DFT results

Q: What does r²SCAN give for the (001) surface of ZrFe5Si3 (space group P21/m)?
A: The surface energy is 1.96 J/m².

Task: estimate the r²SCAN result for the SrCu₆As₄(107) surface (space group I4/mmm, No. 139).
Answer: surface energy 0.59 J/m²

Q: What does r²SCAN give for the Co₉Si₄B₂(110) surface (space group I4̄2m, No. 121)?
A: The surface energy is 2.41 J/m².

Q: What does r²SCAN give for the BaGdZn₂Ge₂(101̄4) surface (space group P6₃/mmc, No. 194)?
A: The surface energy is 0.89 J/m².

Task: estimate the r2SCAN+rVV10 result for the Ac₃SiTe₂(102) surface (space group Fddd, No. 70).
Answer: surface energy 0.80 J/m²

Q: What does r2SCAN+rVV10 give for the (11-1) surface of ZnSO4·H2O (space group C2/c)?
A: The surface energy is 0.69 J/m².

Task: estimate the r2SCAN+rVV10 result for the half-Heusler YNiBi(110) surface (nonmagnetic calculation).
Answer: surface energy 1.41 J/m²

Q: What does r²SCAN give for the BiCu₃Se₄(111) surface (space group I4̄2m, No. 121)?
A: The surface energy is 0.32 J/m².

Task: estimate the r2SCAN+rVV10 result for the ordered CuAlSe₁.₅S₀.₅(111̄) surface (space group C2, No. 5).
Answer: surface energy 0.65 J/m²

Q: What does r²SCAN give for the barium sulfate(116) surface (space group I4₁/amd, No. 141) (remark: perhaps lowered by a distortion)?
A: The surface energy is 0.49 J/m².

Q: What does r²SCAN give for the V₈MoCr₂(010) surface (space group C2/m, No. 12)?
A: The surface energy is 2.61 J/m².

Task: estimate the r²SCAN result for the TiSn₂(010) surface (space group Fddd, No. 70).
Answer: surface energy 0.93 J/m²

Q: What does r²SCAN give for the Ba₂Ta₂O₇(010) surface (space group Cmcm, No. 63)?
A: The surface energy is 0.38 J/m².

Task: estimate the r²SCAN result for the (013) surface of FeCoSi (space group Pnma).
Answer: surface energy 1.84 J/m²

Task: estimate the r²SCAN result for the BaLa₂O₄(100) surface (space group Fd3̄m, No. 227) (alt. termination) (remark: may be polar).
Answer: surface energy 1.04 J/m²

Task: estimate the r²SCAN result for the ordered Sr₀.₅Ca₀.₅S(110) surface (space group P4/mmm, No. 123).
Answer: surface energy 0.45 J/m²